Simulation summary

[r2SCAN+rVV10] IPZr [P3m1, #156]: shear modulus (Hill average) = 20.52 GPa, Young's modulus (Hill average) = 50.22 GPa, elastic constant C11 = 96.14 GPa, elastic constant C12 = 23.45 GPa, elastic constant C13 = 7.31 GPa
[LDA] In2PAs [R3m], neutral In vacancy (next to 1 As and 3 P), 28-atom cell, from the pure elements (remark: doubtful: it includes the strain energy of another functional's geometry): formation energy = 4.49 eV